Calculated properties

crystal; case; method; kinetic energy of NH along the surface normal at t = 80.44 fs [eV]; kinetic energy of NH along the surface normal at t = 106.24 fs [eV]
β-Si3N4(0001) with 6.0 Si-H and 6.0 NH per nm²; recoil ejection of NH from the surface, kick along the outward normal to the group NH as a whole, which has 2 N-Si bonds to the surface and whose N lies 1.22 Å below the highest atom, 1.50 nm² cell at 0 K, one trajectory after a recoil of 11.21 eV; r²SCAN molecular dynamics; 0.20; 0.32